DFT results

## TiWO5 in Pmn21, -0.75% biaxial strain in the (100) plane
DFT-PBE results
lattice constant a: 3.830 angstrom
b-axis length: 3.889 angstrom
unit cell dimension c: 12.60 angstrom
volumetric mass density: 5.518 g/cc
mean distance to the closest neighbouring atom: 1.817 angstrom
distance from tungsten to the closest atom in its first coordination shell: 1.778 angstrom

## SrPtSb in P-6m2, -0.75% biaxial strain parallel to (0001)
DFT-PBEsol results
lattice constant a: 4.477 angstrom
unit cell dimension c: 4.484 angstrom
volumetric mass density: 8.630 g/cc
mean distance to the closest neighbouring atom: 2.864 angstrom
distance from platinum to the closest atom in its first coordination shell: 2.585 angstrom
maximum distance from Pt to its first-shell neighbors: 2.585 angstrom
observed: unstrained SrPtSb (ordered AlB2 type, P-6m2): a = 4.504, c = 4.507 Å

## TiV3O8 in P2/m, -1.5% biaxial strain parallel to (001)
DFT-PBEsol results
lattice constant a: 4.485 angstrom
b-axis length: 2.801 angstrom
unit cell dimension c: 9.290 angstrom
volumetric mass density: 4.678 g/cc
mean distance to the closest neighbouring atom: 1.896 angstrom
distance from vanadium to the closest atom in its first coordination shell: 1.879 angstrom

## W3Mo in P2/m, -2.4% biaxial strain in the (100) plane
DFT-PBE results
lattice constant a: 2.817 angstrom
b-axis length: 4.376 angstrom
unit cell dimension c: 5.137 angstrom
volumetric mass density: 17.23 g/cc
mean distance to the closest neighbouring atom: 2.689 angstrom
distance from tungsten to the closest atom in its first coordination shell: 2.688 angstrom

## Ga4SbAs2P in P-42m
DFT-PBE results
lattice constant a: 5.816 angstrom
unit cell dimension c: 5.794 angstrom
volumetric mass density: 4.927 g/cc
mean distance to the closest neighbouring atom: 2.478 angstrom
distance from arsenic to the closest atom in its first coordination shell: 2.507 angstrom
maximum distance from As to its first-shell neighbors: 2.507 angstrom

## BaPbZr2O6 in Pmm2, -1.5% biaxial strain in the (010) plane
DFT-PBE results
lattice constant a: 4.142 angstrom
b-axis length: 8.484 angstrom
unit cell dimension c: 4.184 angstrom
volumetric mass density: 7.036 g/cc
mean distance to the closest neighbouring atom: 2.189 angstrom
distance from barium to the closest atom in its first coordination shell: 2.896 angstrom

## InGaAl2N4 in Pm, +0.75% uniaxial deformation along [100]
DFT-PBEsol results
lattice constant a: 5.292 angstrom
b-axis length: 3.214 angstrom
unit cell dimension c: 5.606 angstrom
volumetric mass density: 5.129 g/cc
mean distance to the closest neighbouring atom: 1.930 angstrom
distance from nitrogen to the closest atom in its first coordination shell: 1.869 angstrom

## stannic oxide in P3221, under an applied pressure of 4 GPa
DFT-PBE results
lattice constant a: 5.035 angstrom
unit cell dimension c: 6.143 angstrom
volumetric mass density: 5.566 g/cc
mean distance to the closest neighbouring atom: 1.965 angstrom
distance from oxygen to the closest atom in its first coordination shell: 1.965 angstrom
maximum distance from O to its first-shell neighbors: 1.982 angstrom
observed: SnO2 (tetragonal, P42/mnm) at ambient pressure: density 6.85 g/cm³ (298 K)

## η-carbide Mo4Co2C
DFT-PBE results
lattice constant a: 11.27 angstrom

## Na3LiZn2S4 in Imm2, under an applied pressure of 5 GPa
DFT-PBEsol results
lattice constant a: 3.774 angstrom
b-axis length: 8.203 angstrom
unit cell dimension c: 11.20 angstrom
volumetric mass density: 3.209 g/cc
mean distance to the closest neighbouring atom: 2.397 angstrom
distance from sodium to the closest atom in its first coordination shell: 2.481 angstrom

## Cr2MoCN2 in Amm2, at 6 GPa
DFT-PBEsol results
lattice constant a: 2.651 angstrom
b-axis length: 2.728 angstrom
unit cell dimension c: 14.07 angstrom
volumetric mass density: 7.831 g/cc
mean distance to the closest neighbouring atom: 2.037 angstrom
distance from nitrogen to the closest atom in its first coordination shell: 2.024 angstrom

## Cu2CdSnO4 in P-3m1, +3.6% biaxial strain parallel to (0001)
DFT-PBEsol results
lattice constant a: 3.534 angstrom
unit cell dimension c: 11.19 angstrom
volumetric mass density: 5.795 g/cc
mean distance to the closest neighbouring atom: 1.902 angstrom
distance from copper to the closest atom in its first coordination shell: 1.750 angstrom
maximum distance from Cu to its first-shell neighbors: 1.834 angstrom

## NbSiC2 in P3m1, -2% uniaxial strain along [11-20]
DFT-PBEsol results
lattice constant a: 3.197 angstrom
unit cell dimension c: 21.86 angstrom
volumetric mass density: 5.038 g/cc
mean distance to the closest neighbouring atom: 1.958 angstrom
distance from carbon to the closest atom in its first coordination shell: 1.890 angstrom
maximum distance from C to its first-shell neighbors: 2.163 angstrom

## GeSiC in Imm2, +1% biaxial strain parallel to (001)
DFT-PBEsol results
lattice constant a: 3.402 angstrom
b-axis length: 3.454 angstrom
unit cell dimension c: 14.60 angstrom
volumetric mass density: 4.363 g/cc
mean distance to the closest neighbouring atom: 2.050 angstrom
distance from carbon to the closest atom in its first coordination shell: 1.976 angstrom

## TiAlO3 in R3c, +2% uniaxial strain along [1-100]
DFT-PBEsol results
lattice constant a: 5.027 angstrom
unit cell dimension c: 13.29 angstrom
volumetric mass density: 4.272 g/cc
mean distance to the closest neighbouring atom: 1.899 angstrom
distance from titanium to the closest atom in its first coordination shell: 1.999 angstrom
maximum distance from Ti to its first-shell neighbors: 2.100 angstrom

## ThCu2Sn2 in P4/nmm, -2% biaxial strain in the (001) plane
DFT-r2SCAN results
lattice constant a: 4.352 angstrom
unit cell dimension c: 10.78 angstrom
volumetric mass density: 9.709 g/cc
mean distance to the closest neighbouring atom: 2.707 angstrom
distance from thorium to the closest atom in its first coordination shell: 3.311 angstrom
maximum distance from Th to its first-shell neighbors: 3.526 angstrom